DFT results

Compound  Case  Method  Mean length of its Al-O bonds to the surface before the kick [Å]  pre-kick Bader charge of the kicked Al [e]  avg. Bader charge (bonded O neighbors, pre-kick) [e]
bare α-Al2O3(0001)  recoil ejection of Al from the surface, kick 50° from the outward normal at a random open azimuth to the Al atom, which has 3 Al-O bonds to the surface and is outermost, 1.37 nm² cell at 0 K  r2SCAN  1.69  2.44  -1.64